Task: estimate the DFT (PBE) result for In₂GaAlO₆ [R3, No. 146].
Answer: calculated band gap 1.72 eV

Task: estimate the DFT-LDA result for SnCd₂SeTe₂ [P3m1, No. 156].
Answer: calculated band gap 0.00 eV